melt-quenched amorphous InGaZnO<sub>4</sub> (quench rate 270 K/ps), O atom (neighbours Ga at 1.83 Å (which has 4 O), Zn at 2.07 Å (4 O), Zn at 2.07 Å (3 O), In at 2.14 Å (6 O); 3.06 Å from the defect) at an O vacancy (charge +2; the missing O was bonded to 1 In, 1 Ga and 1 Zn; nearest metals Zn at 2.1 Å, In at 2.5 Å, Ga at 3.0 Å, Ga at 3.1 Å and Ga at 3.5 Å)
functional: LAK ΔSCF on r2SCAN geometries
remark: not checked against measurements; a learned potential made the glass; without the cell's charged background, about 0.2 eV higher per unit of positive charge
O 1s binding energy relative to the average for oxygen in the defect-free film: 0.53 eV